Calculated properties

formula; space group; system; functional; result
CrB-type SrGe; Cmcm; -; DFT-r2SCAN; "elastic shear modulus 31 GPa; Young's modulus 74 GPa"
ScZr3N; Pm-3m; dilute Nb solute; DFT-r2SCAN; "dissolution energy of niobium -0.14 eV; enthalpy of solution of Nb at saturation -0.14 eV; ΔV per Nb atom -4.2 Å³"
InSb-I; -; -; r2SCAN+rVV10; E_form of the lowest-energy stoichiometric antisite pair 1.78 eV
2H-NbSe2; -; spin-unpolarized; r2SCAN+rVV10; E_f -0.99 eV per atom
distorted infinite-layer CaFeO2; -; hydrogen interstitial defect; r2SCAN+U; volume occupied by a single inserted H atom 3.1 Å³
SrZn7O8 (11-20) surface; P3m1; -; the study of adsorption in HSE06 (starting from r2SCAN's structures); H adsorption energy (HSE06) 0.47 eV
CuNbO3; C2/m; -; r2SCAN, without spin-orbit coupling, over all directions; electron effective mass m* 3.72 m_0
BaSr15Nb8O24N8; Cm; -; DFT-r2SCAN; average volume per atom 14.9 Å^3/atom
afwillite (Ca3Si2O6(OH)2·2H2O); -; -; DD-RSH-CAM; calculated difference between the lowest direct and fundamental band gaps (E_dir − Eg) in DD-RSH-CAM 0.07 eV
ZrPdZn; P6_3/mmc; -; DFT-r2SCAN; incompressibility 135 GPa
KErBr4; P2/c; -; r2SCAN+rVV10; E_f -2.07 eV per atom
BaZnS2; Pnma; -; the study of doping limits (r2SCAN, against HSE06's band edges); "n-type pinning energy below the CBM 0.36 eV; VBM-referenced Fermi energy at the hole-doping limit 0.01 eV; larger of the doping-limit offsets EC − E_lim(n) and E_lim(p) − EV 0.36 eV"
ScCoAl (102) surface; Amm2; -; DFT-r2SCAN; surface energy σ 1.76 J/m^2
CeCo2Ge2; I4/mmm; spin-unpolarized; DFT-r2SCAN; E_f -0.48 eV per atom
Mg2AlO2(BO3); Pbam; (010) slab; DFT-r2SCAN; surface energy σ 2.29 J/m^2
Ag4TeS5; I4/m; -; r2SCAN+rVV10; "elongation of the equilibrium crystal shape 1; flatness of the equilibrium crystal shape 1.09; fractional area of the dominant set of symmetry-equivalent faces on the Wulff polyhedron 28 %; area-averaged γ of the equilibrium crystal shape (ECS) 0.593 J/m^2; energy of formation of a 5 nm nanocrystal 0.026 eV per atom; Wulff shape sphericity Ψ 0.96"